When RbLiZnO2 in No. 12 is calculated with r²SCAN, the net spin moment is 0.00 Bohr magnetons per atom.
We ran r²SCAN on Na4P4O8N4H4·2H2O in C2/c and found that its net spin moment is 0.00 Bohr magnetons per atom.
When La2C in R-3m is calculated with r²SCAN, the net spin moment is 0.00 Bohr magnetons per atom.
We ran GGA-PBE on ScAuSi in P-6m2 and found that its net spin moment is 0.00 Bohr magnetons per atom.
We ran GGA-PBEsol on ThRhAs in No. 62 and found that its net spin moment is 0.00 Bohr magnetons per atom.
When ScIn2 in No. 141 is calculated with r²SCAN, the net spin moment is 0.00 Bohr magnetons per atom.
When Li3AgO2 in No. 72 is calculated with r²SCAN, the net spin moment is 0.00 Bohr magnetons per atom.
When Be4P6N12Te in No. 217 is calculated with r²SCAN, the net spin moment is 0.00 Bohr magnetons per atom.
When KSb4F13 in No. 82 is calculated with r²SCAN, the net spin moment is 0.00 Bohr magnetons per atom.
We ran r²SCAN on LiSiON in No. 84 and found that its net spin moment is 0.00 Bohr magnetons per atom.
When SrCaZnF6 in No. 36 is calculated with r²SCAN, the net spin moment is 0.00 Bohr magnetons per atom.
We ran r²SCAN on ordered Rb0.5Na0.5BO2 in No. 155 and found that its net spin moment is 0.00 Bohr magnetons per atom.
We ran r2SCAN+rVV10 on MgZn2S3 in No. 36 and found that its net spin moment is 0.00 Bohr magnetons per atom.
We ran r²SCAN on BiPO4 in Cmcm and found that its net spin moment is 0.00 Bohr magnetons per atom.
We ran r²SCAN on Li3Cu5Ge4O12 in P2/m and found that its net spin moment is 0.00 Bohr magnetons per atom.
We ran r²SCAN on Cs2Al2Si3O10 in No. 43 and found that its net spin moment is 0.00 Bohr magnetons per atom.
When GdPdZn in No. 189 is calculated with r²SCAN, the net spin moment is 0.00 Bohr magnetons per atom.
We ran r²SCAN on Rb3W2Co4As6 in No. 139 (remark: the magnetic order is undecided) and found that its net spin moment is 0.00 Bohr magnetons per atom.
We ran r²SCAN on TiNb4NiSn2 in No. 140 and found that its net spin moment is 0.00 Bohr magnetons per atom.
When V2Au4Al2C in No. 164 is calculated with r²SCAN, the net spin moment is 0.00 Bohr magnetons per atom.
When 1T-titanium diselenide is calculated with r2SCAN+D4, the net spin moment is 0.00 Bohr magnetons per atom.
We ran GGA-PBE on PaOs in No. 221 and found that its net spin moment is 0.00 Bohr magnetons per atom.
When lanthanum oxyiodide in No. 129 is calculated with HSE06+D3, the net spin moment is 0.00 Bohr magnetons per atom.
When K2PtPb in Cmcm is calculated with r2SCAN+rVV10, the net spin moment is 0.10 Bohr magnetons per atom.
We ran r2SCAN+rVV10 on CaMgCl4 in No. 10 and found that its net spin moment is 0.00 Bohr magnetons per atom.
We ran r2SCAN+rVV10 on tin(IV) fluoride in No. 139 and found that its net spin moment is 0.00 Bohr magnetons per atom.
We ran r2SCAN+rVV10 on BaCd in Pm-3m and found that its net spin moment is 0.00 Bohr magnetons per atom.
When Mg2IrH7 in No. 166 is calculated with r²SCAN, the net spin moment is 0.00 Bohr magnetons per atom.
We ran GGA-PBE on CrB-type ThIr and found that its net spin moment is 0.00 Bohr magnetons per atom.
When AuSn2 in P63mc is calculated with r2SCAN+rVV10, the net spin moment is 0.00 Bohr magnetons per atom.
We ran r²SCAN on CaMgGa2C6 in No. 183 and found that its net spin moment is 0.00 Bohr magnetons per atom.
We ran GGA-PBE on strontium disilicide in No. 164 and found that its net spin moment is 0.00 Bohr magnetons per atom.